PBEsol run on Sc2HfZr4Ti (space group P4/mmm), Ti_Sc× defect (next to 4 Ti and 8 Zr), 32-atom simulation cell, with respect to the elemental phases finished: ΔEf = 0.1 eV
PBEsol run on SrCaMnO4 (space group I4mm), Mn_Sr× defect, 28-atom simulation cell, with respect to the elemental phases finished: ΔEf = 4.7 eV
LDA run on MgPb3S4 (space group R-3m), neutral Pb vacancy (site 1 of 2), 32-atom cell, from the pure elements (remark: doubtful: it includes the strain energy of another functional's geometry) finished: ΔEf = 2.5 eV
LDA run on V4W5 (space group I4/mmm), neutral vanadium-on-W antisite (14-fold site), 27-atom host supercell, W-rich regime (remark: doubtful: it includes the strain energy of another functional's geometry) finished: ΔEf = 0.5 eV
r²SCAN+SOC run on Cd6SSe2Te3 (space group C222), V_Se× defect, 24-atom simulation cell, with respect to the elemental phases (remark: doubtful: it includes the strain energy of another functional's geometry) finished: ΔEf = 2.9 eV
PBEsol run on ordered Sn0.1Ge0.3Si0.6 (space group I-4m2), V_Ge× defect (site 1 of 2), 30-atom simulation cell, with respect to the elemental phases finished: ΔEf = 3.4 eV
HSE06 run on SrLa2ZrO6 (space group R3), V_La× defect (site 1 of 2), 70-atom simulation cell, with respect to the elemental phases (remark: doubtful: it includes the strain energy of another functional's geometry) finished: ΔEf = 12.3 eV
rev-vdW-DF2 run on SrMg2Ir4Si4 (space group I-42m), V_Ir× defect, 33-atom simulation cell, with respect to the elemental phases (remark: doubtful: it includes the strain energy of another functional's geometry) finished: ΔEf = 2.3 eV
PBEsol run on Hf5TaC4N2 (space group P-3m1), neutral Hf vacancy (site 3 of 3), 36-atom cell, from the pure elements finished: ΔEf = 5.5 eV
HSE06 run on CsNaPb2Br6 (space group R3), Li_i× defect, 30-atom simulation cell, with respect to the elemental phases (remark: doubtful: it includes the strain energy of another functional's geometry) finished: ΔEf = -0.5 eV
r²SCAN run on Sn3Si4C3 (space group P1), V_C× defect (site 3 of 3), 30-atom simulation cell, with respect to the elemental phases finished: ΔEf = -2.1 eV
HSE06 run on PtAg7 (space group Fm-3m), V_Pt× defect, 32-atom host supercell, Pt-rich regime (remark: doubtful: it includes the strain energy of another functional's geometry) finished: ΔEf = 1.5 eV
r²SCAN run on Sr2Au3Sn4Ge (space group P-4m2), neutral Ge-on-Au antisite (5-fold site), 30-atom cell, from the pure elements finished: ΔEf = 1.3 eV
r²SCAN-L run on ordered SnS1.2Se0.8 (space group P-3m1), V_S× defect (site 2 of 3), 45-atom simulation cell, with respect to the elemental phases (remark: doubtful: it includes the strain energy of another functional's geometry) finished: ΔEf = 1.5 eV
PET-OMAD-S (machine-learned potential) run on Ba3Sc2O7 (space group I4/mmm), V_Ba× defect (9-fold site), 60-atom simulation cell, with respect to the elemental phases finished: ΔEf = 8.4 eV
MS1 run on ordered Mg0.5Hg0.5S (space group R-3m), Mg_Hg× defect, 28-atom simulation cell, with respect to the elemental phases (remark: doubtful: it includes the strain energy of another functional's geometry) finished: ΔEf = -0.9 eV